Relaxed structures from a DFT study of interstitial N near the interface of amorphous Al2O3 on amorphous InGa3Zn2O8

They can include metastable forms and reference structures, such as a clean host or a free molecule. Learned potentials proposed many of the starting structures, and made any amorphous part.

A periodic cell (Al104Ga60In20NO316Zn40, net moment 1 μB), relaxed in HSE06:
541
Lattice="11 11 0 -11 11 0 0 0 25.3497" pbc="T T T"
Ga -2.648 14.686 0.007
Ga -2.615 3.968 0.217
O 7.875 9.347 0.224
O -3.138 9.366 0.202
O 0.295 9.932 0.244
In 2.519 14.895 0.311
O 0.297 20.933 0.302
In 2.58 3.95 0.413
Zn -3.556 11.277 0.646
O -5.388 7.189 0.688
O 5.635 7.208 0.703
Zn 7.509 11.281 0.693
Zn -7.393 11.718 0.656
Zn 3.585 11.726 0.664
N -1.927 16.382 0.704
Ga -1.407 9.115 0.901
Ga 5.532 16.229 0.931
Ga 3.495 7.32 0.964
Ga -5.276 16.283 1.029
Ga 3.467 18.337 0.968
Ga -1.416 20.1 0.953
O -2.039 5.518 1.137
O 3.787 5.468 1.104
O 3.677 16.462 1.086
In -0.01 6.213 1.227
O 1.536 7.719 1.152
O -5.169 14.221 1.197
O 5.782 14.187 1.175
O 1.544 18.764 1.193
In 0.056 17.234 1.255
O -2.988 16.762 1.419
O -2.012 2.886 1.591
Zn -0.058 2.908 1.639
O -2.053 13.931 1.61
Zn -0.098 13.956 1.605
O 0.349 1.019 1.749
O -7.69 10.165 1.744
O 3.267 10.184 1.748
O 0.306 12.064 1.672
O -8.016 13.333 1.666
O 2.952 13.355 1.654
Zn 1.442 9.688 1.854
Zn -9.535 9.761 1.895
O -2.03 10.559 2.117
O 8.966 10.546 2.165
O -4.725 11.379 2.197
O 6.259 11.381 2.188
O 0.747 4.509 2.341
O -1.121 7.827 2.306
O 0.673 15.527 2.392
O -1.134 18.791 2.377
Ga -4.961 13.124 2.618
Ga 6.034 13.127 2.609
O -7.052 7.835 2.736
O 3.9 7.869 2.746
O -5.023 5.516 2.768
Zn -2.679 6.432 2.761
O -5.107 16.57 2.909
O -3.749 8.011 3.086
Ga -0.714 11.431 3.07
Ga 10.276 11.419 3.13
O 7.17 8.112 3.248
Zn -2.651 17.646 3.178
Zn -2.314 3.682 3.277
Ga -5.378 7.293 3.305
Zn -2.426 14.77 3.253
Ga 5.553 7.339 3.374
Ga -8.187 13.043 3.447
Ga 2.797 13.07 3.436
Ga -7.132 9.911 3.454
O 0.359 9.876 3.548
Ga 3.8 9.941 3.468
In -3.705 10.02 3.455
In 7.226 10.11 3.536
O 0.386 20.886 3.597
O 4.637 13.563 3.849
O 0.926 6.76 3.886
Ga -0.301 8.122 3.945
O -3.733 13.479 3.949
O 7.276 13.455 3.93
O -6.357 13.563 3.862
Zn -6.31 15.585 3.937
Zn 4.761 15.597 3.9
O 0.972 17.774 3.908
Ga -0.237 19.14 3.983
Ga 1.234 4.85 4.085
O -8.124 11.386 4.136
O 2.807 11.416 4.134
Ga 1.251 15.858 4.103
O -1.011 1.865 4.287
O -2.321 5.252 4.303
Zn 2.774 7.184 4.299
O -0.992 12.814 4.288
Zn 2.834 18.16 4.284
O -5.568 9.775 4.388
O 5.345 9.849 4.438
O -2.303 16.24 4.411
O 1.752 2.982 4.57
O 1.747 13.996 4.582
O 3.054 5.249 4.711
O 3.101 16.235 4.674
O -8.032 8.945 5.001
O 2.883 8.976 5.018
O -2.424 10.682 4.965
O 8.608 10.711 4.985
O -5.864 7.227 5.133
Zn -9.379 10.373 5.13
Zn 1.525 10.404 5.101
O 5.026 7.286 5.183
Ga -2.695 12.533 5.198
Ga 8.292 12.552 5.227
O -0.979 8.049 5.621
Ga -5.538 13.476 5.572
Ga 5.447 13.473 5.562
O 5.89 15.273 5.615
O -0.998 19.041 5.622
O -5.125 15.278 5.661
O 0.498 4.715 5.826
Zn -0.293 13.913 5.84
O 0.512 15.721 5.841
Zn -0.315 2.928 5.875
Ga -6.377 8.861 5.954
Ga 4.516 8.909 5.993
O -4.361 12.195 6.133
O 6.616 12.18 6.111
In -3.21 4.995 6.206
In -3.23 15.947 6.31
Zn 4.776 5.895 6.421
Zn 4.788 16.875 6.409
O -2.263 2.877 6.513
In 2.422 3.885 6.523
O -2.239 13.858 6.499
In 2.42 14.877 6.537
Zn -0.273 6.364 6.578
Zn -0.28 17.355 6.596
In -1.902 9.588 6.701
In 9.1 9.592 6.722
O 0.537 10.326 6.702
O -6.978 13.457 6.743
O 4.028 13.459 6.75
O 0.589 21.308 6.704
O -6.468 10.45 6.978
O 4.499 10.477 7.033
O -3.924 9.184 7.228
O 7.083 9.211 7.264
Ga -4.701 10.833 7.368
Ga 6.279 10.842 7.371
O 0.947 2.494 7.456
O -1.831 5.748 7.465
O 1.301 7.093 7.484
O 0.947 13.478 7.457
O -1.829 16.759 7.506
O 1.309 18.079 7.483
O -4.706 6.021 7.65
O 3.614 16.105 7.739
O -4.727 17.063 7.66
O 3.609 5.108 7.753
O -6.783 8.052 7.761
O 4.172 8.086 7.82
Ga 0.832 8.784 7.78
Zn -9.512 11.622 7.778
Zn 1.489 11.602 7.797
Ga 0.852 19.771 7.794
O -2.158 11.26 8.098
O 8.884 11.285 8.103
O -0.909 8.869 8.485
Ga -6.567 12.932 8.45
Ga 4.435 12.935 8.457
In -2.971 13.207 8.47
In 8.038 13.227 8.503
O -0.894 19.853 8.475
Ga -7.14 9.786 8.649
Zn 2.844 6.722 8.712
Ga 3.837 9.811 8.717
O -4.891 12.165 8.706
O 6.119 12.178 8.703
Zn 2.868 17.719 8.693
In -4.829 7.833 8.774
In 6.149 7.854 8.797
O -8.957 9.522 8.924
O 1.996 9.588 8.905
O -7.856 11.74 8.879
O 3.139 11.77 8.931
Ga 5.44 15.846 8.945
Ga -5.589 15.853 8.927
O -3.898 15.005 8.955
O -3.884 4.004 9.061
Ga 0.367 2.753 9.23
Zn -2.226 5.14 9.234
Ga 0.349 13.755 9.222
Zn -2.222 16.121 9.26
O -1.351 3.232 9.546
O -1.379 14.221 9.53
O -5.536 9.697 9.629
O 0.265 0.888 9.715
O 5.456 9.714 9.669
O 0.234 11.896 9.723
O -6.516 14.308 9.658
O 4.483 14.316 9.657
Ga -1.414 10.936 9.795
Ga 9.599 10.964 9.812
O 1.598 14.964 9.843
O 1.6 3.963 9.866
Ga -1.509 7.918 9.931
Ga -1.525 18.924 9.919
O -6.144 6.311 9.966
O 4.857 6.305 9.982
O -3.228 7.325 9.975
O -3.242 18.336 9.987
O -0.951 6.242 10.38
Zn -9.057 11.052 10.368
Zn 1.903 11.083 10.399
O -0.965 17.252 10.397
O 2.077 6.923 10.637
Zn -4.721 11.236 10.566
Zn 6.299 11.256 10.572
O -2.793 12.002 10.578
O 8.217 12.03 10.578
O 2.101 17.93 10.63
Ga 3.079 3.353 10.841
Ga 3.075 14.36 10.832
O -1.207 9.48 11.004
O -1.213 20.486 10.993
In 0.714 5.405 11.209
In 0.731 16.428 11.167
O 2.961 9.807 11.341
O -8.011 9.802 11.351
O -8.549 12.75 11.525
O 2.444 12.775 11.555
In -1.84 2.609 11.693
Zn -3.154 6.313 11.745
In -1.861 13.572 11.677
Ga 4.456 6.356 11.783
Zn -3.142 17.313 11.752
Ga 4.449 17.368 11.769
Ga 2.2 8.276 11.909
Ga 2.208 19.285 11.91
O -0.037 14.549 11.987
O 3.565 15.671 12.046
O -0.018 3.554 12.073
O -2.81 4.452 12.148
O 3.572 4.663 12.054
O -5.673 12.013 12.082
O 5.331 12.019 12.082
O -2.799 15.44 12.152
O -4.915 6.91 12.418
O 6.092 6.888 12.438
Zn 3.7 11.135 12.54
Zn -7.316 11.146 12.552
O -0.7 1.064 12.819
Ga 1.079 1.529 12.804
Ga -1.135 20.1 12.846
Ga -1.137 9.096 12.859
O -0.678 12.098 12.855
Ga 1.105 12.548 12.857
O 3.51 7.468 12.984
O -2.489 7.838 12.972
O 0.639 8.327 13.009
O 3.502 18.46 12.986
O -2.489 18.842 12.972
O 0.635 19.316 12.996
O 0.665 5.649 13.31
O 0.633 16.638 13.282
Ga -4.796 12.842 13.425
Ga 6.202 12.853 13.428
O -9.028 11.049 13.522
O 2.007 11.075 13.544
Ga -4.245 8.236 13.553
Ga 6.755 8.229 13.557
O -2.954 13.1 13.628
O 8.043 13.1 13.624
O -4.993 14.65 13.7
O 6.006 14.659 13.698
Al 0.064 15.051 13.699
Al -3.164 4.087 13.838
Al 0.151 4.061 13.839
O -4.412 10.03 13.797
O 6.571 10.02 13.797
Zn -6.865 15.125 13.782
Al -3.167 15.076 13.843
Zn 4.136 15.142 13.777
O 1.372 2.795 14.044
O 1.306 13.868 14.085
Al 0.728 7.064 14.293
Al 0.72 18.047 14.274
O -1.269 10.023 14.443
O 9.731 10.017 14.436
O -1.456 4.019 14.599
Ga -1.533 11.942 14.601
Ga 9.455 11.938 14.578
O -1.441 15.027 14.608
O -3.481 5.603 14.8
Al -7.238 7.493 14.833
Al 3.77 7.495 14.832
O -3.481 16.588 14.812
O 4.229 5.699 15.025
O 4.234 16.704 15.026
O -5.2 7.608 15.1
O 5.803 7.6 15.112
O -7.597 9.297 15.088
O 3.418 9.297 15.103
O -5.457 12.348 15.132
O 5.535 12.349 15.13
Al -8.967 10.461 15.156
Al 2.061 10.475 15.176
O 2.122 6.805 15.278
O -0.642 7.283 15.343
Al -4.49 10.834 15.332
Al 6.496 10.829 15.33
O 2.111 17.779 15.261
O -0.648 18.268 15.325
O 3.331 3.425 15.513
O 3.327 14.431 15.509
Al -5.096 5.787 15.633
Al -5.1 16.78 15.642
Al -2.204 6.491 15.739
Al -2.203 17.48 15.748
Al 1.505 2.508 15.818
O -0.431 1.904 15.873
O 0.86 4.291 15.892
Al 2.564 5.124 15.86
Al -1.013 8.997 15.949
O -2.9 11.369 15.923
O 8.089 11.367 15.91
O -0.423 12.907 15.899
Al 1.487 13.52 15.858
Al 2.585 16.127 15.886
Al -1.012 19.981 15.928
O 0.717 9.659 16.04
O -8.682 11.948 16.044
O 0.71 20.632 16.045
O -2.695 8.215 16.093
O 2.337 11.972 16.051
O 0.889 15.282 16.13
O -2.687 19.208 16.103
Al -6.167 13.691 16.172
Al 4.83 13.695 16.174
Al -1.137 3.559 16.38
Al -1.107 14.571 16.406
O -5.218 9.795 16.527
O 5.787 9.787 16.534
O -5.135 15.118 16.501
O 5.868 15.121 16.486
Al -4.364 8.207 16.741
Al -6.885 9.357 16.731
Al 6.645 8.204 16.754
Al 4.122 9.343 16.752
O -1.947 5.177 16.931
O -2.824 13.868 16.949
O -1.936 16.178 16.946
O -2.832 2.863 16.96
O -6.894 7.644 16.99
O 4.109 7.63 17.014
O -4.246 6.368 17.179
O -4.235 17.361 17.186
Al -3.61 4.413 17.362
Al -3.601 15.41 17.365
Al -2.938 12.212 17.486
Al 8.055 12.2 17.477
O 2.661 5.292 17.604
O -8.056 10.184 17.624
O 2.952 10.198 17.624
O -6.619 12.92 17.649
O 2.72 16.321 17.621
O 4.409 12.941 17.669
O 1.631 2.562 17.765
Al 1.206 9.623 17.772
O 1.64 13.532 17.811
Al 1.201 20.604 17.781
Al -8.247 12.01 17.906
Al 2.781 12.026 17.92
Al 2.935 6.964 18.139
O -0.721 9.12 18.101
O -0.707 20.101 18.133
O -0.582 3.472 18.192
O 1.486 7.956 18.221
O -0.602 14.463 18.237
Al 1.28 15.351 18.236
Al 2.969 17.986 18.157
Al 1.273 4.333 18.321
O -4.368 11.611 18.332
O 6.639 11.598 18.338
O 1.499 18.948 18.268
Al 0.02 1.803 18.524
O -4.055 8.526 18.466
O 6.942 8.519 18.48
O -1.532 11.825 18.484
O 9.465 11.813 18.471
O 0.216 5.733 18.577
O -10.012 11.209 18.573
O 0.988 11.201 18.598
Al 0.033 12.809 18.561
O 0.218 16.73 18.608
Al -1.437 5.061 18.947
Al -3.647 6.828 18.932
Al -0.154 7.437 18.946
Al -3.653 17.819 18.944
Al -1.425 16.054 18.975
Al -0.15 18.427 18.995
O -3.387 4.775 19.08
O -1.904 6.864 19.075
O -3.392 15.747 19.093
O -1.912 17.848 19.111
Al -5.796 12.521 19.186
Al 5.246 12.535 19.212
Al -1.434 10.26 19.339
Al 9.57 10.252 19.342
Al -4.53 10.039 19.386
Al 6.482 10.04 19.415
O -6.196 9.335 19.605
O 4.81 9.346 19.623
O -7.529 11.91 19.655
O 3.509 11.915 19.663
O 3.544 6.791 19.765
O 3.605 17.803 19.768
O 2.018 15.251 20.004
O 1.96 4.248 20.055
O -4.916 6.435 20.104
O 6.038 6.41 20.071
O -4.99 13.873 20.114
O 6.084 13.893 20.126
O 0.562 1.894 20.237
O -2.934 10.1 20.209
O 8.082 10.083 20.223
O 0.582 12.893 20.273
Al 1.092 11.141 20.478
Al -9.909 11.152 20.469
Al -4.799 15.665 20.49
Al 6.26 15.688 20.519
Al -5.984 7.831 20.617
Al 5 7.818 20.606
O -8.811 9.733 20.585
O 2.202 9.727 20.579
O -5.239 11.412 20.598
O 5.824 11.447 20.628
O -1.118 4.704 20.672
O 0.289 7.494 20.662
Al -7.123 10.441 20.67
Al 3.877 10.449 20.67
O -1.13 15.716 20.727
O 0.265 18.469 20.722
Al 3.023 5.488 20.805
O -0.459 10.324 20.772
Al 3.067 16.484 20.778
O -0.454 21.321 20.771
Al 1.38 3.036 21.229
Al 1.48 14.043 21.189
O 4.447 4.586 21.37
O 4.49 15.585 21.367
Al 0.138 5.834 21.523
Al 1.83 8.141 21.519
O 6.368 8.587 21.53
Al -4.394 12.742 21.45
Al 6.695 12.8 21.468
Al 1.833 19.146 21.535
O -4.642 8.62 21.556
Al 0.204 16.788 21.586
O -2.699 13.241 21.8
O 1.895 6.245 21.918
O 3.697 8.195 21.862
O -7.291 8.254 21.865
Al 7.732 9.541 21.878
Al -3.286 9.592 21.873
O 1.968 17.279 21.893
O -3.709 4.865 22.03
O 8.365 13.333 21.98
Al -2.142 14.996 21.975
O -3.728 15.83 21.976
Al -2.022 4.207 22.146
O -8.241 13.44 22.217
O 2.835 13.412 22.191
O -9.9 11.4 22.265
O 1.129 11.37 22.271
O 0.497 3.981 22.39
O 0.677 15.04 22.35
O -6.992 10.949 22.485
O 4.019 10.905 22.479
Al -0.266 10.171 22.583
Al -6.793 14.362 22.623
Al 4.258 14.363 22.623
Al -0.271 21.165 22.584
O -1.806 9.069 22.709
O -1.786 20.004 22.703
O -1.113 6.05 22.759
O -3.808 11.122 22.818
O 7.224 11.071 22.838
O -5.303 13.427 22.815
O 5.741 13.424 22.833
O 0.917 8.813 23.023
Al -8.434 11.828 23.029
Al 2.596 11.823 23.02
O -0.881 16.971 22.993
O 0.925 19.835 23.047
Al -4.333 5.773 23.425
O -5.892 6.426 23.394
O 5.128 6.41 23.384
Al -2.408 12.421 23.388
Al -4.327 16.73 23.398
Al -1.657 7.487 23.536
Al -6.698 7.937 23.463
Al 4.32 7.917 23.459
Al -5.526 10.831 23.512
Al 5.488 10.803 23.503
Al 8.535 12.33 23.46
Al -1.599 18.44 23.578
O -1.662 14.522 23.686
O -0.953 11.492 23.826
O -1.666 3.801 23.945
O 10.038 11.454 23.864
O -3.328 7.118 24.015
Al 0.042 15.15 23.957
O -3.298 18.066 23.996
Al 0.103 3.973 24.067
O 5.514 9.133 24.097
O -5.521 9.165 24.122
O -6.923 14.44 24.379
O 4.134 14.474 24.378
O -8.018 8.046 24.63
O 2.999 8.039 24.624
O -8.834 11.571 24.689
O 2.155 11.66 24.679
Al -5.257 13.652 24.74
O -4.328 15.479 24.707
O -4.292 4.598 24.82
Al 1.152 8.402 24.766
O -3.383 12.912 24.818
Al 5.788 13.576 24.75
Al 1.152 19.434 24.795
O 5.184 11.848 24.892
O -5.765 11.879 24.919
O 7.594 12.885 24.86
O 0.992 5.152 25.013
O -0.646 7.729 24.978
Al -4.343 8.189 25.032
Al 6.692 8.165 25.022
O 0.5 13.709 25.01
O 1.008 16.207 25.001
O -0.646 18.776 25.035
O 0.549 2.594 25.061
Al 0.45 0.767 25.218
Al 0.436 11.835 25.172
